Calculated properties

Crystal; Space group; Case; Functional; Remark; Result
trigonal TaHf2S2Se4; P3m1; -; rev-vdW-DF2; -; density of states within about 0.2 eV of the Fermi level 0.304 states/eV per atom
orthorhombic LaAgPt2Al2; Cccm; -; HSE06; -; lowest optical phonon at the zone centre (negative if imaginary) 10.17 cm⁻¹
rhombohedral SnGe2Si3N8; R-3m; -; PET-OMat-S+D3(BJ) (machine-learned potential); -; bulk modulus 236 GPa
monoclinic InP3Sb4; Cm; lattice fixed to that of InB3Sb4; PBEsol; -; calculated band gap 0.00 eV
tetragonal AlNbO4; I41md; +1.5% shear, axes [001] and [100]; r2SCAN; -; lowest optical phonon at the zone centre (negative if imaginary) 76.84 cm⁻¹
MgLa2TiO6; C2/m; +2.4% uniaxial strain along [001], other dimensions held; r2SCAN; -; calculated smallest direct gap 3.688 eV
trigonal MgHg2ZnTe4; P3m1; -; HSE06; -; volume 33.4 Å³ per atom
Mg8SeSTe6; Pm; -; PBEsol; -; mean electron mass 0.18 electron masses
rhombohedral GaAl4As3Bi2; R3m; -; r2SCAN; -; "lowest optical phonon at the zone centre (negative if imaginary) 29.55 cm⁻¹; mean lattice thermal conductivity at 300 K 18.38 W/(m K); lattice thermal conductivity across the c axis at 300 K 23.36 W/(m K); mean lattice thermal conductivity at 300 K with a single isotope of each element 18.42 W/(m K)"
NbWV2Ge2; P4mm; -; HSE06; without LO-TO splitting; top optical phonon 350 cm⁻¹
orthorhombic Sn3Si2; Imm2; uniaxial [010] strain of +0.5%; r2SCAN; -; "longest distance from Si to its first shell of neighbours 2.631 Å; mean transverse strain -0.114 %"
Ca3ZnO4; Cmmm; -1.6% uniaxial strain along [001]; r2SCAN; -; "energy relative to the unstrained cell 1.548 meV/atom; uniaxial stress, positive in tension -2.508 GPa"
monoclinic Ag4AuSn; C2; -; r2SCAN; -; "density 11.33 g/cm³; mean distance to the nearest neighbour 2.910 Å; lattice constant a 8.990 Å; lattice constant b 5.032 Å; lattice constant c 5.660 Å; β of the conventional cell 121.2 °"
cubic NbRh3; Pm-3m; (110) biaxial strain, ε = -3%; PET-OMat-S (machine-learned potential); -; "energy relative to the unstrained cell 44.22 meV/atom; mean in-plane stress, positive in tension -16.59 GPa"
trigonal KNaAg2Se2; P-3m1; -; HSE06; -; energy of formation -0.76 eV per atom
Ta2HfNbC2; P-1; -; r2SCAN; -; elastic Debye temperature 395.2 K